DFT results

Q: What does GGA-PBEsol give for orthorhombic Ga2N3Sc in No. 36 (remark: doubtful: the cell and its end members may not have kept one structure)?
A: The formation energy referenced to the P63mc phases of GaN and ScN is 96.51 meV/atom.